DFT results

When the (110) surface plane of CuIr (P4/mmm) (slab thickness = 3.8 Å) is calculated with DFT (PBE) (remark: doubtful: it includes the strain energy of another functional's geometry), the surface energy is 2.2 J/m2.

When the (11-20) surface plane of AgCaGaSb2 (P3m1) (slab thickness = 9.1 Å) is calculated with DFT (PBEsol), the surface energy is 0.5 J/m2.

When the (001) surface plane of Al4Ni3 (C2/m) (slab thickness = 9.1 Å) is calculated with EAM (force field), the surface energy is 1.6 J/m2.

We ran DFT (PBE) on the (010) surface plane of N6Ti5Zr (C2/m) (slab thickness = 4.6 Å) and found that its surface energy is 2.8 J/m2.

When the (001) surface plane of palladium diselenide (Pa-3) (slab thickness = 9.4 Å) is calculated with RPBE (remark: doubtful: it includes the strain energy of another functional's geometry), the surface energy is 0.0 J/m2.

When the (010) surface plane of Ge2NiPt (Pmc2_1) (slab thickness = 18.2 Å) is calculated with DFT (PBEsol) (remark: doubtful: it includes the strain energy of another functional's geometry), the surface energy is 2.0 J/m2.

When the (100) surface plane of CGe2Si3 (Imm2) (slab thickness = 7.3 Å) is calculated with PET-MAD-S 1.6 (machine-learned potential), the surface energy is 1.2 J/m2.

We ran DFT (PBE) on the (110) surface plane of pyrite-type zinc diselenide (slab thickness = 8.8 Å) (remark: doubtful: it includes the strain energy of another functional's geometry) and found that its surface energy is 0.2 J/m2.

When the (100) surface plane of Pt2Si2Y (P4/nmm) (slab thickness = 8.4 Å) is calculated with DFT (PBE), the surface energy is 1.3 J/m2.

We ran PET-OMat-S (machine-learned potential) on the (0001) surface plane of hcp nickel (slab thickness = 11.9 Å) and found that its surface energy is 2.0 J/m2. Measurements on Ni (Fm-3m) find a mean surface energy of 1.9 J/m² (solid-vapour, near melting point).

When the (010) surface plane of Hf2N3Ti (Immm) (slab thickness = 8.9 Å) is calculated with r²SCAN+rVV10 (remark: doubtful: it includes the strain energy of another functional's geometry), the surface energy is 2.0 J/m2.

When the (110) surface of NaIn (Pm-3m) (13.4 Å film) is calculated with DFT (PBE), the surface energy is 0.3 J/m2.